DFT results

Cd₃SSe₂ (P-3m1) was studied in r2SCAN meta-GGA, where its length of lattice vector a equals 3.970 angstrom, its unit-cell parameter c equals 9.725 angstrom, its mass per unit volume equals 6.596 g cm⁻³ and its mean nearest-neighbour distance equals 2.796 angstrom.
Within DFT (PBE), ZnMg₆S₇ (R-3m) (biaxial ε∥ = -2.25%, (0001) plane) is found to have an average volume per atom of 17.1 Å^3/atom.